Hf2TiSe6 (space group P-3m1), under biaxial strain of +2.4% in the (11-20) plane, other dimensions fixed; PBE+D3(BJ) (remark: doubtful); DOS near EF (about ±0.2 eV): 0.123 states/eV per atom
TiMoS5 (space group Pmn2_1), under 2 GPa pressure; PBE; DOS near EF (about ±0.4 eV): 0.588 states/eV per atom